With r²SCAN+rVV10 with HSE06 band edges, we obtain for a S_Br center in IrTe6Br3 (R-3c) (remark: further charges may be stable) a (0/-1) defect level above the top of the valence band of 0.55 eV and a (0/-1) defect level below the bottom of the conduction band of 1.11 eV.
With PBE0, we obtain for the Ga_Al–Ge_Al center in aluminum nitride a (+1/-1) defect level above the top of the valence band of 5.15 eV.
With HSE06 hybrid DFT, we obtain for a Li_i center in chromium trioxide (Ama2) (remark: further charges may be stable) a (+1/0) defect level above the top of the valence band of 2.41 eV and a (+1/0) defect level below the bottom of the conduction band of 1.00 eV.
Calculations on a Ta_Ag center in silver tantalate (R-3c) with HSE06 hybrid DFT (remark: further charges may be stable) yield a (+1/0) defect level above the top of the valence band of 3.37 eV and a (+1/0) defect level below the bottom of the conduction band of 0.00 eV.
With r²SCAN with HSE06 band edges, we obtain for Mg on Sc's site in BaPr2Sc2O7 (P42/mnm) (remark: 4f levels left out) a (0/-1) defect level above the top of the valence band of 0.85 eV and a (0/-1) defect level below the bottom of the conduction band of 4.33 eV.
With HSE06 hybrid DFT, we obtain for F on Se's site in CdZnSe2 (R3m) (site 3a at 0 0 0.62) (remark: further charges may be stable) a (+1/-1) defect level above the top of the valence band of 1.62 eV and a (+1/-1) defect level below the bottom of the conduction band of 0.11 eV.
With HSE06 hybrid DFT, we obtain for interstitial Be in ZnBe2Se3 (Cc) a (+2/+1) defect level above the top of the valence band of 2.55 eV, a (+2/+1) defect level below the bottom of the conduction band of 0.98 eV, a (-1/-2) defect level above the top of the valence band of 2.81 eV and a (-1/-2) defect level below the bottom of the conduction band of 0.73 eV.
Calculations on the B_Ga–Sc_Ga center in gallium nitride with r2SCAN meta-GGA yield a (+1/0) defect level above the top of the valence band of -0.08 eV.
Calculations on a Zr_Y center in YCuTe2 (P3m1) with r²SCAN+rVV10 with HSE06 band edges yield a (+1/0) defect level above the top of the valence band of 0.68 eV and a (+1/0) defect level below the bottom of the conduction band of 0.44 eV.
With r²SCAN with HSE06 band edges, we obtain for interstitial Te in Y6TeO12 (R-3) (remark: further charges may be stable) a (+6/+4) defect level above the top of the valence band of 1.21 eV, a (+6/+4) defect level below the bottom of the conduction band of 3.53 eV, a (+4/+2) defect level above the top of the valence band of 2.17 eV and a (+4/+2) defect level below the bottom of the conduction band of 2.58 eV.
Calculations on a Si_Zn center in Zn2Si2AsP3 (C2) with HSE06 hybrid DFT yield a (+2/+1) defect level above the top of the valence band of 1.31 eV, a (+2/+1) defect level below the bottom of the conduction band of 0.59 eV, a (+1/0) defect level above the top of the valence band of 1.63 eV and a (+1/0) defect level below the bottom of the conduction band of 0.27 eV.
Calculations on K on Ba's site in BaSnS3 (Pnma) with r²SCAN+rVV10 with HSE06 band edges (remark: further charges may be stable) yield a (+1/-1) defect level above the top of the valence band of 0.28 eV and a (+1/-1) defect level below the bottom of the conduction band of 1.41 eV.
Calculations on the Cl_Se–Cl_Se center in zinc selenide with HSE06 hybrid DFT (remark: the host may rearrange around Cl_Se–Cl_Se(0)) yield a (+2/0) defect level above the top of the valence band of 2.04 eV and a (+2/0) defect level below the bottom of the conduction band of 0.37 eV.
With HSE06 hybrid DFT, we obtain for a F_O center in rubidium tungstate (C2/m) (site 4i at 0.41 0 0.65) a (+1/0) defect level above the top of the valence band of 3.97 eV, a (+1/0) defect level below the bottom of the conduction band of 2.21 eV, a (0/-1) defect level above the top of the valence band of 5.27 eV and a (0/-1) defect level below the bottom of the conduction band of 0.90 eV.
Calculations on a H_i center in InGa3N4 (P3m1) with r²SCAN with HSE06 band edges yield a (+1/0) defect level above the top of the valence band of 1.84 eV and a (+1/0) defect level below the bottom of the conduction band of 0.02 eV.
Calculations on Li on Ca's site in Ca3WO6 (R-3) with HSE06 hybrid DFT yield a (+1/0) defect level above the top of the valence band of 0.93 eV, a (+1/0) defect level below the bottom of the conduction band of 3.94 eV, a (0/-1) defect level above the top of the valence band of 1.21 eV and a (0/-1) defect level below the bottom of the conduction band of 3.66 eV.